MgRbAsBrCl5 (space group P1) by PET-OMat-S (machine-learned potential) → formation energy -1.50 eV/atom
V2Ti2GeSi (space group P4mm) by hybrid DFT (HSE06) → formation energy -0.74 eV/atom
Cu2BeGeTeSe3 (space group P1) by PET-OMat-S (machine-learned potential) → formation energy -0.31 eV/atom
Ca3MgCdAl (space group I4/mmm) by PET-MAD-S 1.6 (machine-learned potential) → formation energy -0.21 eV/atom
LaPtP (space group I41md) by optB88-vdW → formation energy -1.42 eV/atom
SrZn2Al2 (space group I4/mmm) by r²SCAN+rVV10 → formation energy -0.32 eV/atom
Al2Ga3N3O3 (space group Pmm2) by MS0 → formation energy -1.56 eV/atom
Ga3C (space group R-3m) by PET-OMat-S (machine-learned potential) → formation energy 0.45 eV/atom
SnK2Br4 (space group C2/m) by optPBE-vdW (remark: doubtful: it relaxed to a cell whose proportions differ from the given one's by over 8%) → formation energy -1.62 eV/atom
YPdAu4 (space group F-43m) by DFT (r2SCAN) → formation energy -0.51 eV/atom
Ga2Rh3La (space group P6/mmm) by DFT (PBEsol) → formation energy -0.80 eV/atom
CdZr4Sc (space group Cmmm) by DFT (r2SCAN) (remark: doubtful: it relaxed to a cell whose proportions differ from the given one's by over 8%) → formation energy -0.06 eV/atom
NiPtCo2Cu2 (space group P4/mmm) by DFT (LDA) (remark: doubtful: it includes the strain energy of another functional's geometry) → formation energy 0.12 eV/atom
Ca3HgZn2Te6 (space group P3m1) by DFT (r2SCAN) → formation energy -0.96 eV/atom
GaHf2As3 (space group P-4m2) by SevenNet-0 (machine-learned potential) → formation energy -0.71 eV/atom
Ti2CuCo (space group Imm2) by hybrid DFT (HSE06) → formation energy 0.06 eV/atom
Ta6GaSi (space group Pm-3) by PET-OMat-S (machine-learned potential) → formation energy -0.18 eV/atom
VWTe4 (space group P-6m2) by r²SCAN+rVV10 → formation energy -0.24 eV/atom
Zr2TaC3 (space group P4/nmm) by DFT (LDA) (remark: doubtful: it includes the strain energy of another functional's geometry) → formation energy -0.87 eV/atom
AlAgPtCu (space group F-43m) by DFT (r2SCAN) → formation energy -0.31 eV/atom
ScAgO (space group P4/nmm) by hybrid DFT (HSE06) → formation energy -2.06 eV/atom
cadmium gallate (space group P-42m) by DFT (LDA) → formation energy -1.74 eV/atom; vs measured: CdGa2O4 (Fd-3m): formation enthalpy = -1355 kJ/mol (298 K)
ZrHfAl4N4 (space group P2/m) by RPA@r²SCAN → formation energy -1.04 eV/atom
Ni2Cu3 (space group C2/m) by TM (remark: doubtful: it includes the strain energy of another functional's geometry) → formation energy 0.07 eV/atom